r2SCAN+rVV10 shifted to the HSE06 gap predicts that C₁₃H₁₂Cl₂N₄OS (P-1) has an onset of direct absorption at 1 per μm of 3.96 eV, a theoretical onset above band gap of 0.08 eV, an onset of direct absorption at 10 per μm of 4.04 eV, a direct absorption at 589 nm of 0.00 per μm and an efficiency of an ideal solar cell 0.5 μm thick by direct absorption of 0.1 %.
r2SCAN gives Mg6GaBi (Amm2) a nearest neighbours (Mg–Ga) of 2.93 Å, a nearest neighbours (Mg–Mg) of 3.03 Å and a nearest neighbours (Mg–Bi) of 3.10 Å.